Compound; Symmetry; System; Theory; Remark; Result; lab value
Sr2AsF; I-42d; -; r²SCAN; -; cell volume per atom 26.4 Å^3/atom; -
Ag3WO3F3; R3; -; HSE; -; computed lowest direct bandgap 3.64 eV; -
Zr2I3Br; Cm; -; r2SCANh; -; ΔE_f -1.18 eV atom⁻¹; -
ZnMn3Se4; Pmn21, orthorhombic; -; r²SCAN; -; cell volume per atom 24.5 Å^3/atom; -
Cs3K4Pb8; R-3m, rhombohedral; -; r²SCAN; -; computed electronic band gap 0.00 eV; -
VNBr2; Cmc21, orthorhombic; spin-restricted; r2SCAN+rVV10; -; ΔE_f -0.78 eV atom⁻¹; -
TaRhAs; Pnma, orthorhombic; -; r²SCAN; -; occupied Rh d-band center -3.60 eV; -
MnO; Pbca; -; PBE+U; -; magnetic moment 0.00 μ_B/atom; -
manganese(II) orthovanadate; R-3m, rhombohedral; -; r2SCAN+U; -; "crystal density 4.25 g/cc; energy relative to the most stable decomposition products 22 meV atom⁻¹"; -
indium sesquitelluride; P21/c, monoclinic; -; r2SCAN+rVV10; -; ΔE_f -0.39 eV atom⁻¹; In2Te3 (F-43m): formation enthalpy = -47.4 kcal/mol, or -0.411 eV/atom (298 K, combustion calorimetry)
Eu3In2C2; I4/mmm, tetragonal; -; r2SCAN+U; -; "energy of the trivalent state relative to the divalent state 0.68 eV per ion; (V_divalent − V_trivalent)/V_divalent 13.9 %"; -
Tb2MgS4; Pbam, orthorhombic; -; r²SCAN; 4f moments left out; magnetic moment 0.00 μ_B/atom; -
CsFePdF6; F-43m, cubic; -; r2SCAN+U; -; ΔE_f -2.32 eV atom⁻¹; -
CsAg2Sb2; I4/mmm, tetragonal; -; r2SCAN+rVV10; -; "crystal density 6.58 g/cc; energy relative to the most stable decomposition products 170 meV atom⁻¹; cohesive energy per atom 2.64 eV atom⁻¹; DOS(E_F) 0.35 per eV per atom"; -
lithium magnesium germanate; I-4m2, tetragonal; -; r²SCAN; -; cell volume per atom 8.6 Å^3/atom; -
VCoNi2; I4/mmm; no spin; r²SCAN; -; "crystal density 8.77 g/cc; cohesive energy per atom 4.77 eV atom⁻¹; DOS(E_F) 1.17 per eV per atom"; -
Na2FeSnS4; I-4, tetragonal; -; r²SCAN; -; magnetic moment 0.50 μ_B/atom; -
KMg4Bi3; Cmcm, orthorhombic; -; r2SCAN+rVV10; -; cell volume per atom 31.3 Å^3/atom; -
HfCoAs; Pnma; -; r²SCAN; -; "G 101 GPa; E-modulus 258 GPa"; -
BaAgP; P63/mmc; -; HSE; -; computed electronic band gap 0.79 eV; -
aluminium antimonate; P21/c, monoclinic; -; GGA-PBE; -; cell volume per atom 10.7 Å^3/atom; -
Na3Cd2IrO6; C2/m, monoclinic; -; GGA-PBE; -; "largest atom-resolved magnetic moment 0.83 μ_B; μ_0M_s 0.00 T; magnitude of the spin polarization at the Fermi level 0.0 %; FM stabilisation energy against the most favourable competing order -10 meV per magnetic atom"; -
LiSr3SbO6; R-3c, rhombohedral; -; r²SCAN; -; magnetic moment 0.00 μ_B/atom; -
LiBaI2Br; Cmcm, orthorhombic; -; r²SCAN; -; cell volume per atom 36.8 Å^3/atom; -